Simulation summary

We ran LAK on r²SCAN geometries on hexagonal SiC (4H, P6₃mc) with 1.3×10²¹ V atoms/cm³ occupying 2.78% of the Si positions (dopants: neutral and periodic, site: quasi-cubic, neighbors: 4 C, lattice: undoped r2SCAN, site symmetry: m, SOC: off) (remark: not checked against measurements; another form is close in energy, and other methods may prefer it) and found that its calculated mean energy of the third-lowest majority-spin impurity band in the gap (above the valence band edge) is 2.81 eV, its calculated bottom of the third-lowest majority-spin impurity band in the gap (above the valence band edge) is 2.68 eV, its calculated top of the third-lowest majority-spin impurity band in the gap (above the valence band edge) is 3.10 eV, its filling of the third-lowest majority-spin impurity band in the gap is 0.0 %, its share on V of the third-lowest majority-spin impurity band in the gap is 57 % and its share on V's neighbors of the third-lowest majority-spin impurity band in the gap is 10 %.
When Re-doped ZnO (P63mc, 2.78% of Zn sites substituted, 1.2×10²¹ cm⁻³) (periodic neutral dopants, r2SCAN lattice of the undoped material, dopant site symmetry 1, SOC not included) is calculated with TASK on r²SCAN geometries (remark: not checked against measurements; another form is close in energy, and other methods may prefer it), the calculated mean energy of the third-lowest majority-spin impurity band in the gap (above the valence band edge) is 1.26 eV, the calculated bottom of the third-lowest majority-spin impurity band in the gap (above the valence band edge) is 1.18 eV, the calculated top of the third-lowest majority-spin impurity band in the gap (above the valence band edge) is 1.33 eV, the filling of the third-lowest majority-spin impurity band in the gap is 100 %, the share on Re of the third-lowest majority-spin impurity band in the gap is 60 % and the share on Re's neighbors of the third-lowest majority-spin impurity band in the gap is 25 %.